amorphous SiO2 with 1.4 free OH per nm², etch step (*O)2Si(OH)2 + H2O(g) + H2O(g) → (*O)Si(OH)3 + *OH + H2O(g) (H2O breaking the Si-O back bond, with a second H2O as the proton's relay; once the site has reacted with 1 H2O), at the Si that starts bonded to O at 1.61, O at 1.62, O at 1.63 and O at 1.63 Å, whose 1.63 Å bond breaks, 1.45 nm² cell / transition-state theory on rev-vdW-DF2//r²SCAN+rVV10 (remark: r2SCAN+rVV10 missed its lab check on barriers; one patch of a glass that a learned potential made; one site of one small amorphous model; the barrier may be largely the molecule's release from another site; the products lie above the transition state; the surface is metastable, as it has a lower form) / log10 of the rate constant of crossing the barrier in s⁻¹ (from the adsorbed state, 25 °C) -1.3 / log10 of the rate constant of crossing the barrier in s⁻¹ (from the adsorbed state, 250 °C) 5.0 / log10 of the rate constant of crossing the barrier in s⁻¹ (from the adsorbed state, 600 °C) 8.5
adsorbed RuF₅ on Ru(0001) with preadsorbed Zn at 15.7 atoms/nm², cell cross-section 1.02 nm^2 / rev-vdW-DF2 (remark: an adsorbed state may be short-lived; it may split as it lands) / net Bader charge on the adsorbate -1.84 e / work function change on adsorption 1.13 eV / highest harmonic wavenumber of the adsorbate 617 cm-1
TiSi (space group Pnma), free-standing wire, 1.02 nm across and running along [010],, 20-atom Ti₁₀Si₁₀ repeat unit / r2SCAN (remark: not checked against measurements; magnetic here, unlike the bulk, perhaps spuriously) / excess energy over the bulk crystal (0 K) 0.888 eV/atom / excess energy per nominal surface area (0 K) 2.45 J/m²
amorphous In-Ga oxide (In:Ga = 2:1), O atom (neighbours In at 2.13 Å (which has 6 O), In at 2.13 Å (6 O), In at 2.14 Å (5 O), In at 2.45 Å (6 O)), defect-free, quenched sample 7, 1 eV broadening, energy scale calibrated to ZnO's measured peak / LAK with a full core hole on r²SCAN geometries (remark: not checked against measurements; a learned potential made the glass) / peak cross-section of the O K-edge absorption (1st of 3 peaks) 1.11 Mb / peak cross-section of the O K-edge absorption (2nd of 3 peaks) 0.67 Mb / peak cross-section of the O K-edge absorption (3rd of 3 peaks) 0.74 Mb
Si₃H₈(ads) → SiH₃SiH₂SiH₂(ads) + H(ads) on MoSi₂(112) (tetragonal, Si termination, I precoverage 5.6 nm⁻²), cell cross-section 1.24 nm^2 / RPBE//rev-vdW-DF2 (remark: the surface itself rearranges; the layer rearranges into a higher form than its reference, and a lower one may exist; the barrier may be far too high, as the path may not begin at the reactant's lowest pose; the search may have missed a lower arrangement of the layer) / reverse activation barrier from the separately adsorbed products 1.03 eV
a-InGaZnO (In:Ga:Zn = 1:3:6), Zn atom (bonded to 4 O; to 5 O without the defect; 3.45 Å from the defect) at an O vacancy with one H 3.7 Å away (charge -1; as H on metal; the missing O was bonded to 1 Ga and 3 Zn; the metals nearest to the vacant site are Ga at 1.3 Å, Ga at 1.7 Å, Zn at 2.3 Å, Zn at 3.3 Å and Zn at 3.4 Å) / r2SCAN (remark: such values missed their lab check; a learned potential made the glass; metals trap two of the electrons, and in HSE06 such forms are almost never as stable as charge +1) / quadrupole coupling C_Q of ⁶⁷Zn -15.5 MHz / field-gradient asymmetry η 0.81
O on N's site with added H near the interface of Si3N4 on the polar faces of GaN, 3.9 Å deep in GaN, interface 1, Ga-face (0001) GaN/Si₃N₄ / HSE06 (remark: one site in one model; this method missed its lab check) / transition level above valence band of GaN (+2/0) 2.13 eV
unsupported 6-cation-layer Hf₀.₅Zr₀.₅O₂ (1̄11) slab cleaved from the monoclinic P21/c phase, Hf and Zr in alternate planes, with 2 H2O taken up on each face, doped with 2 La for Hf and 1 O vacancy per 44 Å² cell, dopants in the outermost cation layer at the face with the higher vacuum level before doping / LDA on r²SCAN+rVV10 geometries (remark: not checked against measurements; includes a lasting rearrangement of the host; sensitive to the arrangement of H) / change on doping in the vacuum-level step (face with the higher vacuum level before doping minus face with the lower vacuum level before doping) -0.30 eV
an O dangling bond (backed by one Hf) near the interface of amorphous HfO2 on monolayer MoS2, 1.4 Å into the amorphous HfO2 from interface 1, total charge 0, reaction: O-H + H′2 → O-H′ + HH′ / RPBE (remark: one path at one site in one model; not checked against measurements) / energy of the initial state relative to the neutral passivated site alone and H2 in the gas 0.80 eV / energy of the final state relative to the neutral passivated site alone and H2 in the gas 0.80 eV
bare (101̄0) surface of wurtzite ZnO, reaction Ta(NMe2)5 → Ta(NMe2)4* + NMe2* (dissociative adsorption), periodic surface cell, 1.34 nm² / HSE06-D3(BJ)//r²SCAN+rVV10 (remark: not checked against measurements; a structure isn't fully relaxed; charge probably enters the slab's conduction band, so it's sensitive to the k-mesh and method) / reaction energy (from the separated reactants to the product, at the best site found) -2.96 eV
wurtzite AlN, Be replacing Al adjacent to Ge replacing Al (Be(Al)–Ge(Al)), lowest-energy configuration for each charge state / HSE06 (remark: the pair may not be bound; not checked against measurements) / relaxation volume (charge -2, Fermi level at the valence band top) 5.4 Å³ / relaxation volume (charge -2, Fermi level at the conduction band bottom) -8.6 Å³ / slope of the formation energy with tensile biaxial strain in the (001) plane (charge -2, Fermi level at the valence band top) -176 meV/% / slope of the formation energy with tensile strain under uniaxial stress along [100] (charge -2, Fermi level at the valence band top) -62 meV/%
amorphous La2O3, reaction La-O + H2 → La-H + H-O of one molecule with one La-O bond, at one 2.41 Å bond picked as typical, with the attacked La bonded to 7 O, and the leaving O to 3 La at angles of 104° and 122° to the bond, at the transition state / r²SCAN+rVV10 (remark: a learned potential made the glass; other bonds change too; the attacked bond doesn't fully break; the product is barely a minimum) / Bader charge of the attacked La 2.10 e / Bader charge of the leaving O -1.34 e / Bader charge of the molecule's attacking H -0.49 e / Bader charge of the transferred H 0.38 e
a-InGaZnO (In:Ga:Zn = 1:4:1), O atom (neighbours Ga at 1.87 Å (which has 4 O), Zn at 1.93 Å (4 O), In at 2.23 Å (6 O); 1.43 Å from the defect) at an O vacancy (charge +2; the missing O was bonded to 2 Ga and 1 Zn; nearest metals Zn at 2.0 Å, Ga at 2.3 Å, Ga at 2.6 Å, In at 3.0 Å and Ga at 3.7 Å), broadening width 1 eV, energies corrected to reproduce the experimental peak in ZnO / r²SCAN with a full core hole (remark: such values missed their lab check; a learned potential made the glass; includes a lasting rearrangement of the glass) / onset of the O K-edge absorption (where the cross-section reaches 0.25 Mb) 531.94 eV / centroid of the O K-edge absorption (over 528 to 548 eV) 538.06 eV / peak energy of the O K-edge absorption (1st of 3 peaks) 535.1 eV / peak energy of the O K-edge absorption (2nd of 3 peaks) 537.2 eV / peak energy of the O K-edge absorption (3rd of 3 peaks) 545.5 eV
a-InGaO (In:Ga = 1:5), In atom (bonded to 5 O; 3.48 Å from the defect) at an O vacancy (charge +2; the missing O was bonded to 3 Ga; nearest metals Ga at 2.2 Å, Ga at 2.6 Å, Ga at 2.9 Å, Ga at 3.1 Å and Ga at 3.1 Å) / r2SCAN (remark: such values missed their lab check, which had only other elements; a learned potential made the glass) / quadrupole coupling C_Q of ¹¹⁵In 106 MHz / field-gradient asymmetry η 0.41
monoclinic HfO2 (space group P21/c), Nb on Hf's site next to a vacancy of O, charge -1, spin 1, on the O site with 4 Hf at a mean 2.20 Å, about C1 symmetry, nucleus: O with 2 Hf at 2.00 to 2.07 Å and 1 Nb at 2.14 Å, 2.14 Å from the atom with the most spin / DD-PBE0 on HSE06 geometries / isotropic ¹⁷O hyperfine coupling a 2.25 MHz / axial ¹⁷O hyperfine coupling b (A∥ = a + 2b) -1.92 MHz / quadrupole coupling eQVzz/h of ¹⁷O -1.35 MHz / net spin on the atom (in its Voronoi cell) 0.076 electrons
bixbyite In₂O₃ (space group Ia3̄), As replacing O (As(O)), μ_tot(q = +2) = 1 μB, μ_tot(q = +1) = 0 μB / r2SCAN (remark: it has rearranged away from the named sites; one charge is never the lowest (negative U); such barriers missed their lab check, and real ones can be far lower) / Marcus capture barrier (electron capture at charge +2) 0.00 eV